Relaxed structures from a DFT study of Ga on Zr's site next to N on O's site in ZrO2 (P21/c); on the O site with 3 Zr at a mean 2.09 Å

They can include metastable forms, forms that only their symmetry keeps from distorting, and reference structures, such as a clean host or a free molecule. Many lattices were held, and may come from another functional. Learned potentials proposed many of the starting structures, and made any amorphous part.

A supercell with the defect (1 Ga, 1 N, 95 O and 47 Zr atoms, charge +1, net moment 1 μB), relaxed in HSE06:
144
Lattice="-4.2917 -10.4497 -5.2508 4.2917 -10.4497 5.2508 -11.1685 5.2249 5.2802" pbc="T T T"
Zr -3.371 -10.233 -3.726
O -4.947 -9.117 -2.745
O -4.499 -11.796 -2.505
O -4.494 -6.575 -2.488
O -2.577 -14.733 -1.885
O -2.618 -9.565 -1.841
O -7.76 -9.547 -1.846
O -2.627 -4.343 -1.833
Zr -6.047 -10.674 -1.523
Zr -6.061 -5.442 -1.511
Zr -8.949 -8.086 -1.155
Zr -3.809 -13.289 -1.092
Zr -3.83 -8.075 -1.095
O -2.112 -17.391 -0.789
O -7.263 -12.152 -0.785
O -2.101 -12.162 -0.782
O -2.119 -6.966 -0.782
O -7.279 -6.923 -0.774
N -11.351 -6.497 -0.531
O -0.228 -19.645 -0.118
O -5.376 -14.403 -0.119
O -0.223 -14.417 -0.109
O -10.554 -9.175 -0.086
O -5.395 -9.181 -0.116
O -0.227 -9.185 -0.116
O -10.481 -3.953 -0.107
O -5.377 -3.95 -0.108
O -0.262 -3.991 -0.144
O -4.921 -11.715 0.12
O -4.939 -6.5 0.136
O -10.19 -6.582 0.203
O -3.039 -13.977 0.778
O -3.051 -8.752 0.792
O -8.216 -8.733 0.786
O -13.348 -3.521 0.815
O -8.178 -3.495 0.822
O -3.044 -3.514 0.798
Zr -1.337 -18.076 1.11
Zr -6.487 -12.826 1.084
Zr -1.347 -12.846 1.116
Zr -6.511 -7.615 1.112
Zr -1.349 -7.626 1.113
Zr -11.636 -2.405 1.097
Zr -6.476 -2.37 1.128
Zr -1.356 -2.383 1.116
Zr -11.681 -7.731 1.297
Zr -4.232 -15.496 1.541
Zr 0.895 -15.463 1.531
Zr -9.373 -10.239 1.538
Zr -4.247 -10.229 1.541
Zr 0.909 -10.23 1.532
Zr -4.249 -5.005 1.534
Zr 0.903 -5.021 1.53
Zr -4.251 0.224 1.518
Zr -9.384 -4.921 1.578
O -2.501 -16.559 1.831
O -7.681 -11.347 1.844
O -2.537 -0.899 1.834
O -2.543 -11.358 1.857
O -12.85 -6.167 1.858
O -7.741 -6.132 1.853
O -2.548 -6.14 1.852
O -7.703 -0.888 1.878
O -5.828 -14.323 2.503
O -0.655 -14.33 2.516
O -5.81 -9.106 2.516
O -0.656 -9.1 2.511
O -10.969 -3.881 2.539
O -5.812 -3.88 2.517
O -0.644 -3.885 2.494
O -5.821 1.324 2.516
O -10.949 -9.16 2.575
O -5.228 -17.06 2.702
O -0.193 -6.552 2.74
O -10.522 -11.806 2.776
O -5.352 -11.802 2.755
O -0.202 -11.789 2.766
O -10.522 -6.59 2.814
O -5.382 -6.56 2.761
O -10.512 -1.343 2.768
O -5.365 -1.333 2.77
Ga -6.976 -15.494 3.446
O -8.674 -14.751 3.425
O -3.468 -14.757 3.414
O 1.673 -9.56 3.426
O -8.613 -9.544 3.432
O -3.471 -9.535 3.424
O -8.622 -4.286 3.426
O -3.477 -4.315 3.416
O -8.614 1.017 3.42
Zr -6.909 -10.668 3.743
Zr -1.769 -10.667 3.741
Zr -6.922 -5.442 3.741
Zr -1.774 -5.442 3.734
Zr -12.122 -0.28 3.732
Zr -12.078 -10.692 3.774
Zr -12.076 -5.447 3.776
Zr -6.93 -0.204 3.756
Zr -10.007 2.304 4.138
Zr -9.837 -13.279 4.182
Zr -4.659 -13.283 4.175
Zr 0.479 -13.287 4.155
Zr -9.815 -8.069 4.209
Zr -4.662 -8.051 4.171
Zr 0.468 -8.059 4.157
Zr -9.842 -2.813 4.192
Zr -4.679 -2.834 4.16
O -8.114 -12.166 4.474
O 2.212 -12.181 4.458
O -2.965 -12.14 4.503
O -8.127 -6.921 4.497
O -2.981 -6.903 4.506
O -8.146 -1.672 4.501
O -1.087 -9.18 5.14
O -6.249 -3.947 5.139
O -6.237 -9.168 5.151
O -10.946 -11.731 5.411
O -5.781 -11.702 5.389
O -0.62 -11.721 5.389
O -10.943 -6.5 5.426
O -5.79 -6.484 5.394
O -0.631 -6.493 5.353
O -10.954 -1.279 5.403
O -5.788 -1.27 5.393
O -10.902 3.925 5.385
O 1.243 -8.734 6.046
O -3.902 -3.521 6.047
O -9.081 1.763 5.967
O -9.055 -8.745 6.077
O -3.905 -8.724 6.057
O -9.063 -3.508 6.069
Zr -7.357 -7.61 6.363
Zr -2.189 -7.579 6.403
Zr -7.354 -2.389 6.375
Zr -5.095 -10.214 6.785
Zr -5.116 -5.002 6.782
O -8.567 -11.375 7.106
O -8.536 -6.118 7.115
O -8.553 -0.884 7.11
O -3.386 -6.104 7.172
O -6.711 -9.133 7.781
O -6.681 -3.9 7.769
O -6.197 -6.601 8.032
Zr -7.787 -5.438 9.002
